Simulation summary

Formula & Space group & Case & Theory & Remark & Result & lab value \\
\hline
Zr4SnC2Sb & P-6m2 & - & r²SCAN & - & formation energy from the elements -0.9 eV atom⁻¹ & - \\
zinc oxide ZnO & I4/m & - & HSE06 & - & calculated minimum direct energy gap 2.793 eV & ZnO (wurtzite, P63mc): band gap 3.37 eV (bulk) \\
BaLaNO & R3m & (10$\bar{1}$0)-plane biaxial strain: +0.5% & GGA-PBEsol & - & wavenumber of the lowest-lying optical phonon at the Brillouin zone centre (negative if imaginary) 52.68 1/cm & - \\
silver aluminum sulfide AgAlS$_{2}$ & C2/c & - & SCAN & doubtful: it includes the strain energy of another functional's geometry & formation energy from the elements -0.8 eV atom⁻¹ & - \\
titanium vanadium aluminum carbide Ti$_{2}$VAlC$_{2}$ & P3m1 & in the unit cell of Ti$_{2}$NbAlC$_{2}$ & HSE03 & - & calculated energy gap 0.0 eV & - \\
lanthanum indium sulfide LaInS$_{2}$ & Pmma & - & GGA-PBEsol & - & wavenumber of the lowest-lying optical phonon at the Brillouin zone centre (negative if imaginary) -71.95 1/cm & - \\
trigonal ZrNb₂ReS₈ & P3m1, trigonal & biaxially strained by +1.6% in the (0001) plane & HISS & - & net spin moment 0.2 μ_B/atom & - \\
FrLiMgSeTe & C222$_{1}$ & - & GGA-PBEsol & without LO-TO splitting & highest optical phonon frequency at Γ 373 1/cm & - \\
CaZnVO4 & Imma & - & PET-OMat-S (machine-learned potential) & - & θ$_{D}$^el 440.4 K & - \\
InGa3PAs3 & R3m & - & r²SCAN & - & wavenumber of the lowest-lying optical phonon at the Brillouin zone centre (negative if imaginary) 44.08 1/cm & - \\
magnesium hafnium zirconium nitride Mg$_{2}$HfZrN$_{4}$ & P2/m & (010)-plane biaxial strain: +3.6% & PET-OMat-S (machine-learned potential) & - & average volume per atom 12 Å^3/atom & - \\
BiIS & P3m1 & - & HSE06+D3 & - & crystal density 6.098 g/cm^3; ⟨d$_{NN}$⟩ 2.892 Å; cell parameter a 4.140 Å; lattice parameter c 6.750 Å; average distance from the I site to its 3 nearest neighbors 3.213 Å & BiIS (paraelectric phase I, Pnma): density 6.75 g/cm³ (X-ray density) \\
Al$_{2}$In$_{2}$S$_{3}$Te$_{3}$ & Cm & - & r2SCAN+D3(BJ) & - & S–neighbour distance averaged over the 2 closest atoms 2.325 Å; Te–neighbour distance averaged over the 2 closest atoms 2.745 Å & - \\
Ge$_{7}$Si & P$\bar{4}$m2 & -3% strain along [110], no Poisson relaxation & HISS & - & calculated energy gap 0.9 eV & - \\
AcKPbSe$_{4}$Sn & I$\bar{4}$m2 & - & HSE06 & - & calculated energy gap 0.8 eV & - \\
V3Cr & Fm-3m & - & PET-OMAD-S (machine-learned potential) & - & maximum phonon frequency at Γ (simulation cell) 302.7 1/cm; mixing energy relative to V and Cr in the Im$\bar{3}$m structure -49.48 meV/atom & - \\